optB88-vdW on rev-vdW-DF2 geometries run on bare Co(0001), ordered monolayer of the sulfonic acid C18H38O3S (R-SO3H → RSO3* + ½ H2, R = octadecyl), 3.81 molecules per nm², 1 per cell (remark: this kind of calculation missed its lab check; such changes were mostly too negative; noisy by about 0.05 eV) finished: change in work function on coating = -0.47 eV
optB88-vdW on rev-vdW-DF2 geometries run on bare (111)-oriented copper surface, ordered monolayer of the phosphonic acid C12H11O3P (R-PO(OH)2 → RPO3H* + ½ H2, R = biphenyl-4-yl), packing density 4.55 molecules/nm², 2 per supercell (remark: this kind of calculation missed its lab check; such changes were mostly too negative; noisy by about 0.05 eV) finished: change in work function on coating = -2.05 eV
optB88-vdW on rev-vdW-DF2 geometries run on clean monoclinic HfO2(-111), ordered monolayer of the phosphonic acid C12H27O3P (R-PO(OH)2 → RPO3H* + H*, R = dodecyl, H* on a surface anion), packing density 4.58 molecules/nm², 2 per supercell (remark: this kind of calculation missed its lab check; such changes were mostly too negative; a proton has passed between the heads, so the equation gives their average form) finished: change in work function on coating (the step in the vacuum level, with no band bending) = -1.31 eV
BEEF-vdW on rev-vdW-DF2 geometries run on α-Al2O3(0001) hydroxylated to 15.3 bridge-bonded OH per nm², ordered monolayer of the silanetriol C12H28O3Si (O-H* + R-Si(OH)3 → O-Si(OH)2R* + H2O, R = dodecyl), packing density 5.11 molecules/nm², 1 per supercell (remark: this kind of calculation missed its lab check; such changes were mostly too negative; the silanes aren't cross-linked) finished: change in work function on coating (the step in the vacuum level, with no band bending) = 1.02 eV
optB88-vdW on rev-vdW-DF2 geometries run on bare Mo(110), ordered monolayer of the carboxylic acid C7H6O2 (R-COOH → RCOO* + ½ H2, R = phenyl), 3.58 molecules per nm², 1 per cell (remark: this kind of calculation missed its lab check; such changes were mostly too negative; noisy by about 0.05 eV; a carboxylate has bent over, and binds through its carbon too) finished: change in work function on coating = -0.74 eV
rev-vdW-DF2 run on bare Ta(110), ordered monolayer of the phosphonic acid C6H7O3P (R-PO(OH)2 → RPO3H* + ½ H2, R = phenyl), 5.21 molecules per nm², 2 per cell (remark: this kind of calculation missed its lab check; such changes were mostly too negative; a proton has passed between the heads, so the equation gives their average form) finished: change in work function on coating = -2.89 eV
BEEF-vdW on rev-vdW-DF2 geometries run on pristine (111) face of Cu2O, ordered monolayer of the sulfonic acid C12H26O3S (R-SO3H → RSO3* + H*, R = dodecyl, H* on a surface anion), packing density 3.23 molecules/nm², 1 per supercell (remark: this kind of calculation missed its lab check; such changes were mostly too negative; a non-stoichiometric surface may be more stable; includes a rearrangement of the surface) finished: change in work function on coating (the step in the vacuum level, with no band bending) = -0.83 eV
BEEF-vdW on rev-vdW-DF2 geometries run on bare (101)-oriented anatase TiO2 substrate, ordered monolayer of the phosphonic acid C12H11O3P (R-PO(OH)2 → RPO3H* + H*, R = biphenyl-4-yl, H* on a surface anion), packing density 5.17 molecules/nm², 2 per supercell (remark: this kind of calculation missed its lab check; such changes were mostly too negative; not every molecule is bonded to the surface; protons moved, so the layer isn't quite the equation's product) finished: change in work function on coating (the step in the vacuum level, with no band bending) = -1.72 eV